Q: What does PBEsol-1/2 on O 2p and Zn 3d give for ordered Mg0.25Zn0.75O (No. 186) (shells: O 2p Zn 3d)?
A: The difference between the direct and fundamental band gaps (PBEsol-1/2 on O 2p and Zn 3d) is 0.00 eV.